Simulation summary

Task: estimate the HSE06 on r2SCAN geometries result for the recoil ejection of Hf from the surface of amorphous HfO2 slab, bare before O was replaced by 2 Br at 2.5 per nm² (out-of-plane outward kick to Hf, surface bonds 3 Hf-O and 4 Hf-Br, 1.62 Å below the highest atom, 1.19 nm² cell, T 0 K) (remark: not checked against measurements; a learned potential made the glass).
Answer: unrelaxed removal energy of neutral Hf (all atoms fixed) 21.87 eV